DFT results

| formula | space group | theory | lowest ω_opt(Γ) (< 0 if imaginary) [1/cm] |
|---|---|---|---|
| AuInO3 | C2/c | SevenNet-0 (machine-learned potential) | 79.39 |